- ordered Hf$_{0.5}$Zr$_{0.5}$O$_{2}$ [Pc], La–Ta defect pair (La$_\text{Hf}$–Ta$_\text{Hf}$), spin-1/2 center of approximate C1 symmetry in the -1 charge state, polar o-phase, Hf and Zr ordered on alternate (001) planes: DD-PBE0 on HSE06 geometries net unpaired spin on all hafnium atoms combined 0.01 electrons, net unpaired spin on all lanthanum atoms combined 0.01 electrons, net unpaired spin on all oxygen atoms combined 0.24 electrons, net unpaired spin on all tantalum atoms combined 0.66 electrons, net unpaired spin on all zirconium atoms combined 0.08 electrons
- m-hafnia, S–Sr defect pair (S$_\text{O}$–Sr$_\text{Hf}$), net charge -1, electron spin 1/2, host O site with 3 bonds to Hf averaging 2.08 Å, symmetry close to C1: PBEsol on HSE06 geometries (remark: this charge is never the stable one) net unpaired spin on all hafnium atoms combined 0.02 electrons, net unpaired spin on all oxygen atoms combined 0.44 electrons, net unpaired spin on all sulfur atoms combined 0.52 electrons, net unpaired spin on all strontium atoms combined 0.02 electrons